Calculated properties

CsIrS2 (No. 194), neutral S vacancy, relative to the pure elements, supercell of 32 atoms
functional: r2SCAN+D3(BJ)
E_form: 3.48 eV

CuTiO3 (P-1), neutral Ti vacancy, 30-atom cell, from the pure elements
functional: LDA
remark: doubtful: it includes the strain energy of another functional's geometry
E_form: 11.42 eV

YAg5 (No. 216), neutral Ag antisite on the Y site, 24-atom cell, Ag-rich growth conditions
functional: MS1
remark: doubtful: it includes the strain energy of another functional's geometry
E_form: 1.14 eV

Mg2Pd9In (P4/mmm), neutral Mg vacancy, 24-atom cell, from the pure elements
functional: PBEsol
E_form: 3.46 eV

MgScPt4Si2 (No. 38), neutral Pt vacancy (site 2 of 2), relative to the pure elements, supercell of 24 atoms
functional: PET-OMat-S (machine-learned potential)
E_form: 2.02 eV

AuAg2In (No. 139), neutral Ag vacancy, relative to the pure elements, supercell of 36 atoms
functional: r2SCAN+SOC
remark: doubtful: it includes the strain energy of another functional's geometry
E_form: 0.42 eV

strontium orthogermanate (No. 139), neutral Ge self-interstitial, relative to the pure elements, supercell of 35 atoms
functional: PET-OMat-S (machine-learned potential)
E_form: 5.28 eV

Hf2Pt2S3Se5 (No. 156), neutral Pt vacancy (next to 6 Se), relative to the pure elements, supercell of 48 atoms
functional: r2SCAN+D3(BJ)
E_form: 3.53 eV

TiPt4S3Se7 (No. 156), neutral Se vacancy (site 1 of 7), relative to the pure elements, supercell of 45 atoms
functional: rVV10
E_form: 1.61 eV

La2NiGaO6 (No. 12), neutral O vacancy (site 1 of 2), relative to the pure elements, supercell of 40 atoms
functional: PBEsol
E_form: 2.72 eV

La5Pd2Au (No. 140), neutral Pd antisite on the Au site, relative to the pure elements, supercell of 32 atoms
functional: PBEsol
E_form: 0.19 eV

SnGe6 (No. 2), neutral Ge vacancy (site 4 of 6), 28-atom cell, Ge-rich growth conditions
functional: r2SCAN
remark: doubtful: it includes the strain energy of another functional's geometry
E_form: 1.87 eV

Y4Ni3Bi8 (P-4m2), neutral Ni interstitial, 30-atom cell, from the pure elements
functional: optB86b-vdW
remark: doubtful: it includes the strain energy of another functional's geometry
E_form: -0.21 eV

CdHg3ZnS5 (No. 8), neutral Hg vacancy (site 3 of 3), relative to the pure elements, supercell of 30 atoms
functional: vdW-DF3-opt2
remark: doubtful: it includes the strain energy of another functional's geometry
E_form: 2.28 eV

Ba2Ir3AgSn4 (No. 115), neutral Ir self-interstitial, relative to the pure elements, supercell of 30 atoms
functional: BEEF-vdW
remark: doubtful: it includes the strain energy of another functional's geometry
E_form: 1.57 eV

Sr4GeTeI2 (P2/m), neutral I vacancy (site 1 of 2), 32-atom cell, from the pure elements
functional: r2SCAN+rVV10
E_form: 4.09 eV

Ga8P3As2Sb3 (No. 156), neutral Ga vacancy (next to 4 P), relative to the pure elements, supercell of 48 atoms
functional: PBEsol+D3
remark: doubtful: it includes the strain energy of another functional's geometry
E_form: 4.01 eV

Cs2Cd2SPo2 (No. 12), neutral Cd antisite on the Po site, relative to the pure elements, supercell of 28 atoms
functional: SCAN+rVV10
remark: doubtful: it includes the strain energy of another functional's geometry
E_form: 2.32 eV

BaFe2Al9 (No. 191), neutral Al vacancy (10-fold site), relative to the pure elements, supercell of 24 atoms
functional: PBEsol
E_form: 2.18 eV

Ta2NbMo3 (No. 123), neutral Mo antisite on the Nb site, relative to the pure elements, supercell of 24 atoms
functional: N12
E_form: 0.01 eV

In2GaAlAs4 (No. 160), neutral As vacancy (next to 3 Al and 1 Ga), relative to the pure elements, supercell of 32 atoms
functional: r2SCAN
E_form: 4.10 eV

In4As3Sb (No. 121), neutral Sb vacancy, relative to the pure elements, supercell of 32 atoms
functional: HSE06
remark: doubtful: it includes the strain energy of another functional's geometry
E_form: 2.88 eV

BaScP (No. 129), neutral Sc antisite on the Ba site, relative to the pure elements, supercell of 24 atoms
functional: PBEsol
E_form: 1.12 eV

La2PdZn (No. 11), neutral Pd vacancy, relative to the pure elements, supercell of 32 atoms
functional: r2SCAN+rVV10
remark: doubtful: it includes the strain energy of another functional's geometry
E_form: 2.29 eV

Ta2Sn3S2Se8 (No. 156), neutral Se vacancy (site 6 of 8), relative to the pure elements, supercell of 45 atoms
functional: r2SCAN
remark: doubtful: it includes the strain energy of another functional's geometry
E_form: 1.40 eV

Y8Ge3PS4 (No. 166), neutral S antisite on the Ge site, relative to the pure elements, supercell of 32 atoms
functional: HSE06
remark: doubtful: it includes the strain energy of another functional's geometry
E_form: -2.49 eV

Rh3CuAl4 (No. 47), neutral Al vacancy (next to 4 Cu and 4 Rh), relative to the pure elements, supercell of 32 atoms
functional: PBEsol
E_form: 2.29 eV

TaNbPt14 (No. 123), neutral Pt vacancy (site 1 of 5), relative to the pure elements, supercell of 32 atoms
functional: r2SCAN
E_form: 0.73 eV

CdZn3Sn2O8 (No. 166), neutral Zn vacancy, relative to the pure elements, supercell of 28 atoms
functional: r2SCAN+D3(BJ)
E_form: 6.54 eV

MgV2O2F6 (No. 5), neutral F self-interstitial, relative to the pure elements, supercell of 33 atoms
functional: r2SCAN
E_form: -2.57 eV

Pd2InF8 (No. 12), neutral interstitial H atom, relative to the pure elements, supercell of 33 atoms
functional: r2SCAN
E_form: -0.68 eV

Pb3SnSSe3 (No. 38), neutral Se self-interstitial, relative to the pure elements, supercell of 32 atoms
functional: PBEsol
remark: doubtful
E_form: 1.38 eV